* In3GaPSb3 (space group R3m, No. 160), at 2 GPa: PET-OMat-S (machine-learned potential) V/N 31.0 Å3/atom
* InGaS2 (space group P21/m, No. 11): DFT-r2SCAN V/N 28.3 Å3/atom
* GaAl2N2P (space group Cm, No. 8), +1.2% biaxial strain in the (100) plane: DFT-r2SCAN cell length a 11.09 Å, lattice parameter b 3.399 Å, cell length c 4.792 Å, density ρ 3.705 g/cc, mean nearest-neighbour distance 1.988 Å, shortest Ga–neighbor distance in the first coordination shell 2.001 Å
* SnCSi (space group Imm2, No. 44): r2SCAN+SOC formation energy per atom 0.58 eV/atom
* orthorhombic CuTe: HSE12s+SOC calculated VBM–CBM gap 0.00 eV
* Ti4SnC2Se (space group P-6m2): DFT-PBEsol electronic density of states near the Fermi level (within about 0.2 eV) 0.434 states/eV per atom, isotropic shear modulus μ (Hill approximation) 110.3 GPa, Hill Young's modulus EH 268.2 GPa, C11 293.9 GPa, C12 90.53 GPa, C13 86.57 GPa
* SnSi3O8 (space group C2/m, No. 12): DFT-HSE06 calculated smallest direct gap 5.452 eV
* LiBaSb (space group P63/mmc, No. 194): rMGGAC calculated smallest direct gap 1.542 eV